{"formula": "an isolated pair of neutral He and Pt atoms", "case": "lowest electronic state found, relative to the separate atoms", "xc": "scalar-relativistic Hartree-Fock", "remark": "not checked against measurements; lacks spin-orbit coupling, which matters here", "potential energy of interaction with the atoms 0.6 Å apart [eV]": 142.5, "potential energy of interaction with the atoms 0.7 Å apart [eV]": 82.09, "potential energy of interaction with the atoms 0.8 Å apart [eV]": 48.57, "potential energy of interaction with the atoms 0.9 Å apart [eV]": 29.07, "potential energy of interaction with the atoms 1 Å apart [eV]": 17.47, "potential energy of interaction with the atoms 1.1 Å apart [eV]": 10.57}
{"formula": "pair of neutral C and Mg atoms in vacuum", "case": "lowest state found, referenced to the free atoms", "xc": "scalar-relativistic r2SCAN", "remark": "not checked against measurements", "potential energy of interaction with the atoms 0.07 Å apart [eV]": 9407.1, "potential energy of interaction with the atoms 0.1 Å apart [eV]": 5601.4, "potential energy of interaction with the atoms 0.125 Å apart [eV]": 3932.6, "potential energy of interaction with the atoms 0.15 Å apart [eV]": 2896.3, "potential energy of interaction with the atoms 0.2 Å apart [eV]": 1750.9, "potential energy of interaction with the atoms 0.25 Å apart [eV]": 1165.1}
{"formula": "pair of neutral Sc and Os atoms in vacuum", "case": "lowest state found, referenced to the free atoms", "xc": "scalar-relativistic LDA", "remark": "not checked against measurements; lacks spin-orbit coupling, which matters here", "potential energy of interaction with the atoms 1.6 Å apart [eV]": -2.421, "potential energy of interaction with the atoms 1.8 Å apart [eV]": -5.470, "potential energy of interaction with the atoms 2 Å apart [eV]": -6.483}
{"formula": "an isolated pair of neutral Rb and Os atoms", "case": "lowest electronic state found, relative to the separate atoms", "xc": "scalar-relativistic LDA", "remark": "not checked against measurements; lacks spin-orbit coupling, which matters here", "potential energy of interaction with the atoms 1.1 Å apart [eV]": 139.9, "potential energy of interaction with the atoms 1.2 Å apart [eV]": 88.16, "potential energy of interaction with the atoms 1.3 Å apart [eV]": 55.74, "potential energy of interaction with the atoms 1.4 Å apart [eV]": 35.10, "potential energy of interaction with the atoms 1.5 Å apart [eV]": 21.77, "potential energy of interaction with the atoms 1.6 Å apart [eV]": 12.89}
{"formula": "an isolated pair of neutral Zn and Ag atoms", "case": "lowest electronic state found, relative to the separate atoms", "xc": "scalar-relativistic Hartree-Fock", "remark": "not checked against measurements", "potential energy of interaction with the atoms 0.7 Å apart [eV]": 639.0, "potential energy of interaction with the atoms 0.8 Å apart [eV]": 389.4, "potential energy of interaction with the atoms 0.9 Å apart [eV]": 245.9, "potential energy of interaction with the atoms 1 Å apart [eV]": 158.2, "potential energy of interaction with the atoms 1.1 Å apart [eV]": 103.4, "potential energy of interaction with the atoms 1.2 Å apart [eV]": 66.40}
{"formula": "an isolated pair of neutral Sc and Mn atoms", "case": "lowest electronic state found, relative to the separate atoms", "xc": "scalar-relativistic CCSD(T)", "remark": "not checked against measurements", "potential energy of interaction with the atoms 0.6 Å apart [eV]": 531.6, "potential energy of interaction with the atoms 0.7 Å apart [eV]": 286.0, "potential energy of interaction with the atoms 0.8 Å apart [eV]": 161.7, "potential energy of interaction with the atoms 0.9 Å apart [eV]": 95.27, "potential energy of interaction with the atoms 1 Å apart [eV]": 57.62, "potential energy of interaction with the atoms 1.1 Å apart [eV]": 34.88}
{"formula": "an isolated pair of neutral Fe and Au atoms", "case": "lowest electronic state found, relative to the separate atoms", "xc": "scalar-relativistic Hartree-Fock", "remark": "not checked against measurements", "potential energy of interaction with the atoms 0.35 Å apart [eV]": 7396.1, "potential energy of interaction with the atoms 0.4 Å apart [eV]": 5013.0, "potential energy of interaction with the atoms 0.45 Å apart [eV]": 3521.0, "potential energy of interaction with the atoms 0.5 Å apart [eV]": 2542.0, "potential energy of interaction with the atoms 0.6 Å apart [eV]": 1372.0, "potential energy of interaction with the atoms 0.7 Å apart [eV]": 753.6}
{"formula": "an isolated pair of neutral Cl and Ir atoms", "case": "lowest electronic state found, relative to the separate atoms", "xc": "scalar-relativistic r2SCAN", "remark": "not checked against measurements; lacks spin-orbit coupling, which matters here", "potential energy of interaction with the atoms 1.6 Å apart [eV]": 3.072, "potential energy of interaction with the atoms 1.8 Å apart [eV]": -1.873, "potential energy of interaction with the atoms 2 Å apart [eV]": -3.399}
{"formula": "an isolated pair of neutral Mn and Pb atoms", "case": "lowest electronic state found, relative to the separate atoms", "xc": "scalar-relativistic LDA", "remark": "not checked against measurements", "potential energy of interaction with the atoms 0.8 Å apart [eV]": 465.3, "potential energy of interaction with the atoms 0.9 Å apart [eV]": 289.5}
{"formula": "pair of neutral B and S atoms in vacuum", "case": "lowest state found, referenced to the free atoms", "xc": "scalar-relativistic r2SCAN", "remark": "not checked against measurements", "potential energy of interaction with the atoms 0.3 Å apart [eV]": 880.8, "potential energy of interaction with the atoms 0.35 Å apart [eV]": 614.3, "potential energy of interaction with the atoms 0.4 Å apart [eV]": 437.8, "potential energy of interaction with the atoms 0.45 Å apart [eV]": 319.1, "potential energy of interaction with the atoms 0.5 Å apart [eV]": 238.0, "potential energy of interaction with the atoms 0.6 Å apart [eV]": 141.9}
{"formula": "pair of neutral N and S atoms in vacuum", "case": "lowest state found, referenced to the free atoms", "xc": "scalar-relativistic PBE0", "remark": "not checked against measurements", "potential energy of interaction with the atoms 0.35 Å apart [eV]": 785.5, "potential energy of interaction with the atoms 0.4 Å apart [eV]": 557.5, "potential energy of interaction with the atoms 0.45 Å apart [eV]": 408.3, "potential energy of interaction with the atoms 0.5 Å apart [eV]": 307.9, "potential energy of interaction with the atoms 0.6 Å apart [eV]": 188.7, "potential energy of interaction with the atoms 0.7 Å apart [eV]": 117.6}
{"formula": "pair of neutral Ge and Bi atoms in vacuum", "case": "lowest state found, referenced to the free atoms", "xc": "scalar-relativistic Hartree-Fock", "remark": "not checked against measurements", "potential energy of interaction with the atoms 0.35 Å apart [eV]": 9182.4, "potential energy of interaction with the atoms 0.4 Å apart [eV]": 6348.6, "potential energy of interaction with the atoms 0.45 Å apart [eV]": 4495.0, "potential energy of interaction with the atoms 0.5 Å apart [eV]": 3208.8, "potential energy of interaction with the atoms 0.6 Å apart [eV]": 1712.0, "potential energy of interaction with the atoms 0.7 Å apart [eV]": 989.4}
{"formula": "pair of neutral Pd and La atoms in vacuum", "case": "lowest state found, referenced to the free atoms", "xc": "scalar-relativistic ωB97M-V", "remark": "not checked against measurements", "potential energy of interaction with the atoms 0.35 Å apart [eV]": 9405.6, "potential energy of interaction with the atoms 0.4 Å apart [eV]": 6540.1, "potential energy of interaction with the atoms 0.45 Å apart [eV]": 4712.9, "potential energy of interaction with the atoms 0.5 Å apart [eV]": 3469.9, "potential energy of interaction with the atoms 0.6 Å apart [eV]": 1933.1, "potential energy of interaction with the atoms 0.7 Å apart [eV]": 1119.3}
{"formula": "pair of neutral Zn and Pd atoms in vacuum", "case": "lowest state found, referenced to the free atoms", "xc": "scalar-relativistic r2SCAN", "remark": "not checked against measurements", "potential energy of interaction with the atoms 0.7 Å apart [eV]": 615.4, "potential energy of interaction with the atoms 0.8 Å apart [eV]": 369.3, "potential energy of interaction with the atoms 0.9 Å apart [eV]": 230.4, "potential energy of interaction with the atoms 1 Å apart [eV]": 145.7, "potential energy of interaction with the atoms 1.1 Å apart [eV]": 92.43, "potential energy of interaction with the atoms 1.2 Å apart [eV]": 58.29}
{"formula": "pair of neutral Na and Mn atoms in vacuum", "case": "lowest state found, referenced to the free atoms", "xc": "scalar-relativistic Hartree-Fock", "remark": "not checked against measurements", "potential energy of interaction with the atoms 2.8 Å apart [eV]": 0.302}
{"formula": "pair of neutral Ar and Zr atoms in vacuum", "case": "lowest state found, referenced to the free atoms", "xc": "scalar-relativistic CCSD(T)", "remark": "not checked against measurements", "potential energy of interaction with the atoms 0.8 Å apart [eV]": 313.4, "potential energy of interaction with the atoms 0.9 Å apart [eV]": 204.0, "potential energy of interaction with the atoms 1 Å apart [eV]": 133.8, "potential energy of interaction with the atoms 1.1 Å apart [eV]": 90.78, "potential energy of interaction with the atoms 1.2 Å apart [eV]": 62.14, "potential energy of interaction with the atoms 1.3 Å apart [eV]": 42.66}
{"formula": "pair of neutral Ca and Ni atoms in vacuum", "case": "lowest state found, referenced to the free atoms", "xc": "scalar-relativistic Hartree-Fock", "remark": "not checked against measurements", "potential energy of interaction with the atoms 1.8 Å apart [eV]": 5.775, "potential energy of interaction with the atoms 2 Å apart [eV]": 3.789}
{"formula": "pair of neutral B and Os atoms in vacuum", "case": "lowest state found, referenced to the free atoms", "xc": "scalar-relativistic LDA", "remark": "not checked against measurements", "potential energy of interaction with the atoms 0.5 Å apart [eV]": 584.8, "potential energy of interaction with the atoms 0.6 Å apart [eV]": 324.4}
{"formula": "pair of neutral Co and Ru atoms in vacuum", "case": "lowest state found, referenced to the free atoms", "xc": "scalar-relativistic MP2", "remark": "not checked against measurements", "potential energy of interaction with the atoms 0.3 Å apart [eV]": 7667.6, "potential energy of interaction with the atoms 0.35 Å apart [eV]": 5145.8, "potential energy of interaction with the atoms 0.4 Å apart [eV]": 3573.0, "potential energy of interaction with the atoms 0.45 Å apart [eV]": 2547.3, "potential energy of interaction with the atoms 0.5 Å apart [eV]": 1867.9, "potential energy of interaction with the atoms 0.6 Å apart [eV]": 1007.8}
{"formula": "pair of neutral Ar and Pt atoms in vacuum", "case": "lowest state found, referenced to the free atoms", "xc": "scalar-relativistic PBE0", "remark": "not checked against measurements; lacks spin-orbit coupling, which matters here", "potential energy of interaction with the atoms 1.6 Å apart [eV]": 8.579, "potential energy of interaction with the atoms 1.8 Å apart [eV]": 2.843, "potential energy of interaction with the atoms 2 Å apart [eV]": 0.828, "potential energy of interaction with the atoms 2.2 Å apart [eV]": 0.286, "potential energy of interaction with the atoms 2.4 Å apart [eV]": 0.248, "potential energy of interaction with the atoms 2.6 Å apart [eV]": 0.143}
{"formula": "pair of neutral Ag and W atoms in vacuum", "case": "lowest state found, referenced to the free atoms", "xc": "scalar-relativistic PBE0", "remark": "not checked against measurements", "potential energy of interaction with the atoms 0.9 Å apart [eV]": 407.9, "potential energy of interaction with the atoms 1 Å apart [eV]": 249.4}
{"formula": "pair of neutral Ar and K atoms in vacuum", "case": "lowest state found, referenced to the free atoms", "xc": "scalar-relativistic CCSD(T)", "remark": "not checked against measurements", "potential energy of interaction with the atoms 1 Å apart [eV]": 96.65, "potential energy of interaction with the atoms 1.1 Å apart [eV]": 67.98, "potential energy of interaction with the atoms 1.2 Å apart [eV]": 50.16, "potential energy of interaction with the atoms 1.3 Å apart [eV]": 38.24, "potential energy of interaction with the atoms 1.4 Å apart [eV]": 28.11, "potential energy of interaction with the atoms 1.5 Å apart [eV]": 20.74}
{"formula": "pair of neutral H and O atoms in vacuum", "case": "lowest state found, referenced to the free atoms", "xc": "scalar-relativistic PBE0", "remark": "not checked against measurements", "potential energy of interaction with the atoms 0.05 Å apart [eV]": 1738.3, "potential energy of interaction with the atoms 0.07 Å apart [eV]": 1126.0, "potential energy of interaction with the atoms 0.1 Å apart [eV]": 690.8, "potential energy of interaction with the atoms 0.125 Å apart [eV]": 499.0, "potential energy of interaction with the atoms 0.15 Å apart [eV]": 376.3, "potential energy of interaction with the atoms 0.2 Å apart [eV]": 229.7}
{"formula": "an isolated pair of neutral B and Ca atoms", "case": "lowest electronic state found, relative to the separate atoms", "xc": "scalar-relativistic PBE0", "remark": "not checked against measurements", "potential energy of interaction with the atoms 0.1 Å apart [eV]": 7533.2, "potential energy of interaction with the atoms 0.125 Å apart [eV]": 5306.8, "potential energy of interaction with the atoms 0.15 Å apart [eV]": 3936.7, "potential energy of interaction with the atoms 0.2 Å apart [eV]": 2373.3, "potential energy of interaction with the atoms 0.25 Å apart [eV]": 1522.2, "potential energy of interaction with the atoms 0.3 Å apart [eV]": 1015.7}